Calculated properties

Within transition-state theory on r²SCAN+rVV10 (no better than guessing on published processes), the initial uptake of HfI4 after the inhibitor acetylacetone (enol) (100 Pa; a layer with a one-molecule gap in each cell wherever it stays) on clean Cu(111) surface versus an a-HfO₂ surface with 6.7 OH groups per nm² (under 10 Pa of precursor) (remark: this method missed its lab check on sticking probabilities; first steps on ideal surfaces, not a film's selectivity; one patch of a glass that a learned potential made; the limits are for a further step that takes 1 s or no time; this approach missed its lab check on selectivity; uptake on Cu(111) may be too high; uptake on HfO2 is rough) is found to have a lower bound on the base-10 logarithm of the uptake rate on Cu(111) relative to HfO₂ at 150 °C of 0.0 and an upper limit of the common logarithm of the uptake rate on Cu(111) divided by that on HfO₂, 150 °C of 3.4.